Computed values

Within DFT-LDA, a 2D sheet of As2Se3 (arsenic(III) selenide) (uniaxially strained by +1.6% along a shortest lattice vector) is found to have an electron affinity of 4.03 eV.